{"compound": "CH3-functionalized a-SiO2 with 4.1 Si-CH3 sites per nm²", "system": "surface Si atom (bonded to 2 O and C, and to C of the adsorbate; 1.8 Å below the adsorbate-free surface's top heavy atom) beside reacted AlMe3 (split into C2H6Al (on O) and CH3 (on Si)), coverage 0.69 per nm²", "method": "PBEsol ΔSCF on r2SCAN+rVV10 geometries", "remark": "its lab check passed, but had no case like this; one small patch, and a learned potential made the glass; other products may be lower", "core-level Si 2p3/2 binding energy (from the vacuum level of the adsorbate-free surface, calibrated to one measured line) [eV]": 106.66, "core-level Si 2p3/2 binding-energy shift (relative to the substrate's own line) [eV]": -1.17}
{"compound": "Cl/Si(100)-(2×1) (1 ML, one Cl per dimer atom)", "system": "surface Si atom (bonded to 3 Si, and to F of the adsorbate; 3.2 Å below the adsorbate-free surface's top heavy atom) beside reacted NF3 (split into N (on Si) and 3 × F (on Si)), coverage 0.85 per nm²", "method": "HSE06 ΔSCF on r2SCAN+rVV10 geometries", "remark": "other products may be lower", "core-level Si 2p3/2 binding energy (from the vacuum level of the adsorbate-free surface, calibrated to one measured line) [eV]": 106.26, "core-level Si 2p3/2 binding-energy shift (relative to the substrate's own line) [eV]": 1.19}